HSE06 gives monoclinic aluminium niobate (ε_biax = +2% in the (001) plane) a computed direct gap Eg,dir of 5.311 eV.

PBEsol gives trigonal In2Al4P3Sb3 (space group P3m1, #156) (lattice fixed to that of In2Ga4P3Sb3) a computed direct gap Eg,dir of 0.359 eV.